First-principles data

crystal & symmetry & system & method & remark & result \\
\hline
AuAgSSe & R3m & (11$\bar{2}$0) face, 8.0 Å film & PBEsol & - & density of states within about 0.2 eV of the Fermi level 0.500 states/eV per atom \\
AlGa$_{2}$Sb$_{3}$ & P3m1 & (11$\bar{2}$0) face, 4.4 Å film & PBEsol & doubtful: it includes the strain energy of another functional's geometry & surface energy 0.51 J/m² \\
ordered Sb$_{2}$S$_{1.5}$Te$_{1.5}$ & - & Br substitutional on S ($\mathrm{Br_{S}}$) (5-fold site) in a sheet, 1 in 6 & PBE & doubtful & work function 4.14 eV \\
PtSeTe & P3m1 & - & PBE & - & lattice constant a 3.950 Å; lattice constant c 5.226 Å; density 9.446 g/cm³; mean distance to the nearest neighbour 2.627 Å; shortest distance between two atoms 2.605 Å \\